Computed values

Crystal; Case; Functional; Centre-to-ligand Fe–I distance [Å]; Iodine–iron–iodine angle [°]
gaseous FeI3; name: iron triiodide; ωB97X-D3(BJ); 2.440; 120